crystal, symmetry, case, method, acceptor transition level of the defect above the valence band maximum (HSE06) [eV]
lithium magnesium nitride, F-43m, Al-on-Mg substitution (Al_Mg), DFT-HSE06, 3.53